Calculated properties

Crystal  Symmetry  System  Method  Net spin moment of the cell [μB]  Largest spin moment on one atom [μB]
In$_{2}$GaN$_{3}$  P$\bar{4}$m2  neutral In vacancy (site 2 of 3), supercell of 48 atoms  N12  3  0.623